DFT results

PBE0-D4//rev-vdW-DF2 predicts that gaseous Zn2Br4 in the saturated vapor over solid ZnBr2 (framework structure, space group I41/acd, 16 formula units per primitive cell) (remark: the same calculation in rev-vdW-DF2 missed its lab check on differences between like compounds; melting and decomposition are ignored) has a mole fraction in the saturated vapor at a total pressure of 1 Torr of 0.010. r2SCAN-D4//rev-vdW-DF2 predicts that gaseous Ga2(C4H7O3)2(Me)4 in the saturated vapor over solid Ga2(C4H7O3)2(Me)4 (C4H7O3 has SMILES COC(=O)C(C)[O-]) (molecular crystal, space group P21, 2 formula units per primitive cell) (remark: the same calculation in rev-vdW-DF2 missed its lab check on differences between like compounds; melting and decomposition are ignored; this method overstates metal-organics' vapor pressures, on average over tenfold) has a mole fraction in the saturated vapor at a total pressure of 1 Torr of 0.99. r2SCAN-D4//rev-vdW-DF2 gives gaseous AlC12H33OSi3 in the saturated vapor over solid Al2(C4H11OSi)2(CH2SiMe3)4 (C4H11OSi has SMILES C[Si](C)(C)C[O-], CH2SiMe3 has SMILES C[Si](C)(C)[CH2-]) (molecular crystal, space group P-1, 2 formula units per primitive cell, hypothetical packing copied from the Ga analogue) (remark: the same calculation in rev-vdW-DF2 missed its lab check on differences between like compounds; melting and decomposition are ignored; this method overstates metal-organics' vapor pressures, on average over tenfold) a mole fraction in the saturated vapor at a total pressure of 1 Torr of 1.3e-08. r2SCAN+rVV10//rev-vdW-DF2 predicts that gaseous CdC14H28N2S4 in the saturated vapor over solid Cd2(C7H14NS2)4 (C7H14NS2 has SMILES CC(C)N(C(=S)[S-])C(C)C) (molecular crystal, space group P21/c, 2 formula units per primitive cell) (remark: the same calculation in rev-vdW-DF2 missed its lab check on differences between like compounds; melting and decomposition are ignored) has a mole fraction in the saturated vapor at a total pressure of 1 Torr of 1. PBE0-D4//rev-vdW-DF2 predicts that gaseous ZnC7H16O in the saturated vapor over solid Zn4(OCH2tBu)4(Et)4 (molecular crystal, space group P42/n, 2 formula units per primitive cell) (remark: the same calculation in rev-vdW-DF2 missed its lab check on differences between like compounds; melting and decomposition are ignored; this method overstates metal-organics' vapor pressures, on average over tenfold; a very soft mode may overstate the entropy and pressure) has a mole fraction in the saturated vapor at a total pressure of 1 Torr of 0.011. rev-vdW-DF2 gives gaseous CdC13H31NP2Se2 in the saturated vapor over solid Cd2(C12H28NP2Se2)2(Me)2 (C12H28NP2Se2 has SMILES CC(C)P(=[Se])(N=P([Se-])(C(C)C)C(C)C)C(C)C) (molecular crystal, space group P-1, 1 formula unit per primitive cell) (remark: this method missed its lab check on differences between like compounds; melting and decomposition are ignored; this method overstates metal-organics' vapor pressures, on average over tenfold; this functional's sublimation energies depend on the pseudopotentials) a mole fraction in the saturated vapor at a total pressure of 1 Torr of 1. r2SCAN+rVV10//rev-vdW-DF2 predicts that gaseous La2(OtBu)2(C5H5)4 in the saturated vapor over solid La2(OtBu)2(C5H5)4 (molecular crystal, space group P21/c, 2 formula units per primitive cell, hypothetical packing copied from the Er analogue) (remark: the same calculation in rev-vdW-DF2 missed its lab check on differences between like compounds; melting and decomposition are ignored; a very soft mode may overstate the entropy and pressure) has a mole fraction in the saturated vapor at a total pressure of 1 Torr of 0.71. rev-vdW-DF2 predicts that gaseous GaC13H27O2 in the saturated vapor over solid Ga2(C5H9O2)2(C4H9)4 (C5H9O2 has SMILES [O-]CC1CCCO1, C4H9 has SMILES [CH2-]C(C)C) (molecular crystal, space group P-1, 1 formula unit per primitive cell, hypothetical packing copied from the Al analogue) (remark: this method missed its lab check on differences between like compounds; melting and decomposition are ignored; this method overstates metal-organics' vapor pressures, on average over tenfold; this functional's sublimation energies depend on the pseudopotentials) has a mole fraction in the saturated vapor at a total pressure of 1 Torr of 0.074. r2SCAN-D4//rev-vdW-DF2 gives gaseous TiC20H40O5 in the saturated vapor over solid Ti2(thd)2(OiPr)6 (molecular crystal, space group P-1, 1 formula unit per primitive cell, hypothetical packing copied from the Hf analogue, an ordered model of a disordered crystal) (remark: the same calculation in rev-vdW-DF2 missed its lab check on differences between like compounds; melting and decomposition are ignored; this method overstates metal-organics' vapor pressures, on average over tenfold; a very soft mode may overstate the entropy and pressure) a mole fraction in the saturated vapor at a total pressure of 1 Torr of 1.